DFT results

According to rev-vdW-DF2, an ordered monolayer of the sulfonic acid C4H10O3S (R-SO3H → RSO3* + ½ H2, R = butyl) on clean Pt(111) (3.75 molecules/nm², 1 per cell) (remark: this kind of calculation missed its lab check; such changes were mostly too negative) has a work function shift relative to the uncoated surface of -0.26 eV. At the rev-vdW-DF2 level, an ordered monolayer of C6H6O (R-OH → RO* + ½ H2, R = phenyl) on clean Cu(100) (4.51 molecules/nm², 2 per cell) (remark: this kind of calculation missed its lab check; such changes were mostly too negative) shows a work function shift relative to the uncoated surface of -0.33 eV. According to optB88-vdW on rev-vdW-DF2 geometries, an ordered monolayer of the carboxylic acid C13H10O2 (R-COOH → RCOO* + H*, R = biphenyl-4-yl, H* on a surface anion) on unpassivated (10-10) face of wurtzite ZnO (2.39 molecules/nm², 2 per cell) (remark: this kind of calculation missed its lab check; such changes were mostly too negative) has a WF shift vs. uncoated substrate (flat-band vacuum-level step) of -0.90 eV.